Calculated properties

Q: What does harmonic transition-state theory on r2SCAN+rVV10//rev-vdW-DF2 give for the reaction H2* + Br* → HBr* + H* on Sc/Si-terminated ScSi(010) (axes c < a < b) (remark: the same calculation in rev-vdW-DF2 missed its lab check on barriers; probably too high; no saddle, and the path may rise further)?
A: The log10 of the forward rate constant in s⁻¹ (200 °C, per site at unit coverages) is -10.4, the log10 of the forward rate constant in s⁻¹ (300 °C, per site at unit coverages) is -6.5 and the log10 of the forward rate constant in s⁻¹ (400 °C, per site at unit coverages) is -3.7.

Task: estimate the harmonic transition-state theory on r2SCAN+rVV10//rev-vdW-DF2 result for the reaction Pt(CH3)3(Cp)* → Pt(CH2)(CH3)2(Cp)* + H* on Pt(111) (remark: the same calculation in rev-vdW-DF2 missed its lab check on barriers).
Answer: log10 of the forward rate constant in s⁻¹ (200 °C) 4.0, log10 of the forward rate constant in s⁻¹ (300 °C) 5.5, log10 of the forward rate constant in s⁻¹ (400 °C) 6.6 and log10 of the reaction probability per collision from the gas (300 °C) 0.0